DFT results

Compound & Symmetry & Functional & Co 3d contribution to N(E$_{F}$) in states per eV per Co atom & Ga 4s contribution to N(E$_{F}$) in states per eV per Ga atom & Ga 4p contribution to N(E$_{F}$) in states per eV per Ga atom & Ge 4s contribution to N(E$_{F}$) in states per eV per Ge atom & Ge 4p contribution to N(E$_{F}$) in states per eV per Ge atom \\
\hline
monoclinic Co$_{2}$GaGe$_{2}$ & C2/c & DFT-r2SCAN & 0.53 & 0.024 & 0.086 & 0.017 & 0.093 \\